DFT results

CdCrO4 (I41/a) / r²SCAN (remark: no self-trapped carrier was found) / electron self-trapping energy: 0.00 eV
osmium disilicide (OsSi2) (Cmce), (110)-oriented surface / r2SCAN+rVV10 / workfunction: 4.96 eV
BiSc7Al24N32 (Cmm2) / DD-r2SCANH with spin-orbit coupling / computed energy gap: 1.84 eV
Y7NbV8O32 (I-4) / r²SCAN / formation energy per atom: -3.18 eV per atom